DFT results

## LiAgPb2S3 (Cm)
PBEsol results
softest optical mode frequency at q = 0 (negative if unstable): 43.31 cm^-1

## InAl₄P₄Sb (R3m), biaxially strained by +2% in the (0001) plane
r²SCAN results
reciprocal of the direction-averaged inverse hole effective mass: 0.291 m0
strain energy E_s: 9.249 meV/atom
mean in-plane stress (negative in compression): 3.127 GPa

## WPt₄Ag₃ intermetallic (I4/mmm)
r²SCAN results
cell volume per atom: 16.0 Å³/atom

## L12 Ni3Ge (Pm-3m)
PET-OMat-S (machine-learned potential) results
cell volume per atom: 11.4 Å³/atom

## FePt3Mg2 (P4/mmm)
PBEsol results
softest optical mode frequency at q = 0 (negative if unstable): 84.11 cm^-1

## Sn₃S₃Se₂Te (P3m1)
LDA results
remark: doubtful: it includes the strain energy of another functional's geometry
enthalpy of formation: -0.35 eV per atom

## Cu₃Co₄Ag intermetallic (Cm)
PET-OMat-S (machine-learned potential) results
cell volume per atom: 12.1 Å³/atom

## InGaB₂As₄ (P1), biaxially strained by +0.75% in the (001) plane
HSE06 results
theoretical band-gap energy: 0.86 eV

## barium gold mercury antimonide (Ba₃Au₂Hg₂Sb₄) (P-3m1)
PET-OMAD-S (machine-learned potential) results
softest optical mode frequency at q = 0 (negative if unstable): 20.05 cm^-1

## nickel silver selenide (Ni₅AgSe) (P4/mmm)
SevenNet-0 (machine-learned potential) results
incompressibility: 144 GPa

## MoP2 (Cmc21)
optB86b-vdW results
remark: doubtful: it includes the strain energy of another functional's geometry
enthalpy of formation: -0.56 eV per atom

## Au2Si (Fm-3m)
AM05 results
cell volume per atom: 17.4 Å³/atom